First-principles data

| crystal | case | functional | remark | log10(net TOF / s⁻¹) at 150 °C, without competing reactions | log10(net TOF / s⁻¹) at 250 °C, without competing reactions | log10(net TOF / s⁻¹) at 350 °C, without competing reactions | log10(net TOF / s⁻¹) at 450 °C, without competing reactions |
|---|---|---|---|---|---|---|---|
| bare Mo(110) | reaction Mo(PhEt)2 → C16H19Mo* + H* (by C-H scission; Mo(PhEt)2 = bis(ethylbenzene)molybdenum), 1.12 nm² cell, gas at 10 Pa | transition-state theory on rev-vdW-DF2//r2SCAN+rVV10 | this method missed its lab check on sticking probabilities; a lower path may exist; a structure isn't fully relaxed; crowded by its periodic images; the adsorbed molecule has a nearly broken bond | 4.2 | 4.1 | 4.1 | 4.0 |